{"compound": "gas-phase reaction SiH3N(CH3)2 → SiH2N(CH3)2 + H", "method": "ωB97M(2)//PBE0-D3(BJ)", "remark": "not checked against measurements", "ΔrH(298 K) [kJ/mol]": 374.4}